Computed values

Si(110), with one H on each top Si atom, etch step (*Si)(*SiH)Si(OH)2 + H2O(g) + H2O(g) → (*Si)Si(OH)3 + *SiH2 + H2O(g) (H2O breaking the Si-Si chain bond, with a second H2O as the proton's relay; once the site has reacted with 1 H2O), 1.25 nm² cell
functional: HSE06-D3(BJ)//r2SCAN+rVV10
remark: its k-points omit Γ, so the gap may be too wide
calculated thin-slab bandgap (before the etch step, surface states included): 2.48 eV
highest occupied level of the slab relative to the vacuum level before reaction: -5.43 eV
pre-reaction lowest unoccupied energy level of the slab with respect to vacuum: -2.95 eV
calculated HOMO–LUMO gap of the thin slab at the transition state, including surface states: 2.33 eV
calculated gap between the highest occupied and lowest unoccupied levels of the thin slab, surface states included, after the step and loss of any gaseous product: 2.48 eV
highest occupied eigenvalue of the reacted slab, referenced to the vacuum level, with no gas-phase products present: -5.25 eV

AlN(000-1) covered with H, reaction GaCl(g) + H* → GaHCl* (insertion in a surface bond) at a surface N atom, H on three top atoms in four, 1.00 nm² cell
functional: r2SCAN+rVV10
remark: its k-points omit Γ, so the gap may be too wide
calculated electronic gap of the thin slab model with its surface states prior to the reaction step: 3.59 eV
calculated HOMO–LUMO gap of the thin slab at the TS (including surface states): 2.71 eV
calculated HOMO–LUMO gap of the thin slab with adsorbed reaction products (including surface states): 4.09 eV

clean β-Si3N4(10-10) surface, etch step COF2(g) → COF (on 1 N) + F (on 1 Si) (COF2 breaking its C-F bond), 1.32 nm² cell
functional: HSE06-D3(BJ)//r2SCAN+rVV10
calculated thin-slab bandgap (before the etch step, surface states included): 2.73 eV
highest occupied level of the slab relative to the vacuum level before reaction: -5.69 eV
pre-reaction lowest unoccupied energy level of the slab with respect to vacuum: -2.96 eV
calculated HOMO–LUMO gap of the thin slab at the transition state, including surface states: 2.32 eV
calculated HOMO–LUMO gap of the thin slab with the reaction products adsorbed, including surface states: 2.82 eV

otherwise Cl-covered Si(001)-2×1, reaction I* + H* → HI(g) (recombinative desorption) at the two atoms of one dimer (Ge-I and Ge-H), 2.36 nm² cell
functional: HSE06-D3(BJ)//r2SCAN+rVV10
remark: its k-points omit Γ, so the gap may be too wide
calculated electronic gap of the thin slab model with its surface states prior to the reaction step: 2.29 eV
highest occupied level of the slab relative to the vacuum level before the reaction: -6.64 eV
lowest unoccupied energy level of the starting slab with respect to vacuum: -4.35 eV
calculated HOMO–LUMO gap of the thin slab at the TS (including surface states): 2.04 eV
calculated E_gap (thin slab, incl. surface states, after reaction, any gas product removed): 1.65 eV
E_HOMO (slab, vs. vacuum, after reaction, any gas product removed): -6.44 eV